DFT results

Q: What does r2SCAN ΔSCF on r2SCAN+rVV10 geometries give for an O atom (in CO; bonded to C) of the adsorbed product of the step W(CO)6 → W(CO)5* + CO* on bare Ir(111) (coverage 0.98 per nm²) (remark: its lab check passed, but had no case like this; the product may have lower forms)?
A: The core-level O 1s binding energy (from the Fermi level, calibrated to one measured line) is 532.06 eV.

Task: estimate the RPBE ΔSCF on r2SCAN+rVV10 geometries result for an O atom (bonded to H and C, and to Ru of the surface; donating an H bond to O) of intact adsorbed 2,2,6,6-tetramethyl-3,5-heptanedione (enol) on uncovered (0001) face of ruthenium (θ = 0.63 nm⁻²) (remark: its lab check passed, but had no case like this).
Answer: core-level O 1s binding energy (from the Fermi level, calibrated to one measured line) 531.97 eV

Task: estimate the PBEsol ΔSCF on r2SCAN+rVV10 geometries result for a surface O atom (bonded to H and 2 Zr; donating an H bond to I; 0.1 Å above the adsorbate-free surface's top heavy atom) beside reacted HI (split into I (on Zr) and H (on O)) on bare monoclinic ZrO2(-111) (coverage 0.75 per nm²) (remark: its lab check passed, but had no case like this; other products may be lower).
Answer: core-level O 1s binding energy (from the vacuum level of the adsorbate-free surface, calibrated to one measured line) 536.56 eV and core-level O 1s binding-energy shift (relative to the substrate's own line) 1.22 eV

Q: What does r2SCAN ΔSCF on r2SCAN+rVV10 geometries give for a surface O atom (bonded to 3 Hf, and to Ta of the adsorbate; 1.0 Å below the adsorbate-free surface's top heavy atom; one of 2 alike) beside reacted TaF5 (split into F4Ta (on Hf and O) and F (on Hf)) on pristine (-111) facet of m-HfO2 (θ = 0.76 nm⁻²) (remark: its lab check passed, but had no case like this; other products may be lower)?
A: The core-level O 1s binding energy (from the vacuum level of the adsorbate-free surface, calibrated to one measured line) is 535.54 eV, the core-level O 1s binding-energy shift (relative to the substrate's own line) is 0.06 eV, the initial-state part of the O 1s shift (relative to the substrate's own line) is -0.06 eV and the final-state (screening) part of the O 1s shift (relative to the substrate's own line) is 0.12 eV.